{"compound": "hexagonal GaN", "system": "V_Ga–In_Ga center, charge 0, spin 3/2, about Cs symmetry, nucleus: Ga with 4 N at 1.92 to 1.94 Å, 1.94 Å from the atom with the most spin, mean of 2 alike", "method": "r2SCAN on HSE06 geometries", "remark": "the isotropic part lacks core polarization; in a test radical the isotropic part was over 25% off the all-electron value", "⁶⁹Ga isotropic hyperfine coupling [MHz]": -34.0, "Ga-69 dipolar hyperfine constant A_dip (A∥ = A_iso + 2A_dip) [MHz]": -0.28}